At the r2SCAN level, RbAgPd2F6 (Pmn2_1, #31) shows a maximum local magnetic moment of 1.26 Bohr magnetons, a saturation magnetization of 0.00 T and an energy change from FM to the most stable non-FM ordering of -247 meV per magnetic atom. According to r2SCAN+rVV10, CaBiBr2 (P-3m1) has an enthalpy of formation of -1.70 eV atom⁻¹.